When W$_2$CrMoO$_{12}$ (space group P4) is calculated with SevenNet-l3i5 (machine-learned potential) (remark: doubtful: the cell and its end members may not have kept one structure), the formation energy referenced to the P4cc phases of WMoO$_6$ and WCrO$_6$ is 4.928 meV atom⁻¹.